DFT results

Task: estimate the PET-OMat-S (machine-learned potential) result for alpha-quartz SiO2 ((11-20) biaxial strain, ε = +3%).
Answer: strain energy E_s 7.735 meV/atom and mean biaxial stress (tension positive) 3.197 GPa

Q: What does PET-MAD-S 1.6 (machine-learned potential) give for orthorhombic SiSn [#51] ((001) biaxial strain, ε = +1.5%)?
A: The strain energy E_s is 3.530 meV/atom and the mean biaxial stress (tension positive) is 1.373 GPa.

Task: estimate the PET-MAD-S 1.6 (machine-learned potential) result for InGaPSb [Pmm2] (+1.6% biaxial strain in the (010) plane, other dimensions held).
Answer: strain energy E_s 5.473 meV/atom and mean biaxial stress (tension positive) 1.948 GPa

Task: estimate the CHGNet 0.3.0 (machine-learned potential) result for orthorhombic Ir2Co3 [#71] ((001) biaxial strain, ε = -2.25%).
Answer: strain energy E_s 12.34 meV/atom and mean biaxial stress (tension positive) -6.593 GPa

Q: What does rigid-ion Morse (force field) give for t-ZrO2 ((001) biaxial strain, ε = -1.2%) (remark: doubtful)?
A: The strain energy E_s is 7.614 meV/atom and the mean biaxial stress (tension positive) is -9.431 GPa.

Q: What does PET-OMAD-S (machine-learned potential) give for hexagonal Cu6ZnGe [#187] (uniaxial [0001] strain of -1%)?
A: The strain energy E_s is 0.654 meV/atom and the stress along the uniaxial loading direction (positive for tension) is -1.794 GPa.

Task: estimate the MACE-MPA-0 (machine-learned potential) result for hexagonal MgMn6Sn6 [#191] (under biaxial strain of +2% in the (0001) plane, other dimensions fixed).
Answer: strain energy E_s 7.053 meV/atom and mean biaxial stress (tension positive) 2.911 GPa

Task: estimate the SevenNet-l3i5 (machine-learned potential) result for trigonal MgCd2ZnO4 [#156] (under biaxial strain of +2.4% in the (10-10) plane, other dimensions fixed).
Answer: strain energy E_s 12.18 meV/atom and mean biaxial stress (tension positive) 5.255 GPa

Q: What does GGA-PBEsol give for tetragonal BaCdSb2 [#139] ((001) biaxial strain, ε = -1.5%)?
A: The strain energy E_s is 4.210 meV/atom and the mean biaxial stress (tension positive) is -1.475 GPa.

Task: estimate the MACE-MPA-0 (machine-learned potential) result for WSiC2 [I-42d] (-2% biaxial strain in the (001) plane).
Answer: strain energy E_s 6.539 meV/atom and mean biaxial stress (tension positive) -4.458 GPa

Task: estimate the PET-OMat-S (machine-learned potential) result for rhombohedral CoNi2Cu2 [#166] (under biaxial strain of -1.5% in the (0001) plane, other dimensions fixed).
Answer: strain energy E_s 7.025 meV/atom and mean biaxial stress (tension positive) -7.043 GPa

Task: estimate the PET-OMat-S (machine-learned potential) result for tetragonal AlGaP2 [#115] ((001) biaxial strain, ε = -3%).
Answer: strain energy E_s 16.00 meV/atom and mean biaxial stress (tension positive) -4.238 GPa